HfNi2Zn (P4/mmm) by HSE → C13 113.7 GPa, C33 216.9 GPa, C44 49.88 GPa, ν (Hill average) 0.331, longitudinal sound speed in the polycrystalline material 4.536 km s⁻¹, transverse wave speed c_T in a polycrystalline solid 2.282 km s⁻¹
Fe₅Sn (No. 123) by r²SCAN → C13 93.39 GPa, C33 198.5 GPa, C44 66.55 GPa, largest atomic spin magnetic moment 2.946 Bohr magnetons, ν (Hill average) 0.329
Lu₃Co₂Zn (No. 123), on the lattice of Y3Co2Zn by r²SCAN → C13 30.28 GPa, C33 85.64 GPa, C44 42.03 GPa, largest atomic spin magnetic moment 1.460 Bohr magnetons, ν (Hill average) 0.197, longitudinal sound speed in the polycrystalline material 3.353 km s⁻¹
PdCu₂Ag (No. 123) by GGA-PBEsol → C13 151.6 GPa, C33 175.0 GPa, C44 89.18 GPa, ν (Hill average) 0.359, longitudinal sound speed in the polycrystalline material 4.670 km s⁻¹, transverse wave speed c_T in a polycrystalline solid 2.191 km s⁻¹